Calculated properties

According to r2SCAN on r2SCAN+rVV10 geometries, a surface Cu atom (bonded to H and 9 Cu, and to Si of the adsorbate; 0.1 Å above the adsorbate-free surface's top heavy atom; one of 2 alike) beside reacted Si2H6 (split into 2 × SiH3 (on Cu)) on uncovered (111) face of copper (coverage 1.14 per nm²) (remark: other products may be lower) has a ground-state q_Bader(Cu) of 0.05 e and a Bader charge on core-ionised Cu, counting the hole's positive charge of 0.56 e.